Simulation summary

[HSE06+D3(BJ)] near-interfacial H_i defect in the a-SiO2/single-layer MoS2 heterostructure, 0.4 Å into the monolayer MoS2 from interface 2, bonded to 1 O at charge +1, bonded to 1 S at charge -1 (remark: one site in one model; a metastable level; includes a wider rearrangement of the stack; this method missed its lab check; includes rebonding): vertical level above valence band of monolayer MoS2 (charge 0 to +1) = 0.67 eV, relaxation energy after the vertical transition (charge 0 to +1) = 1.31 eV, mass-weighted displacement ΔQ between the charge states (+1/0) = 6.4 amu^½ Å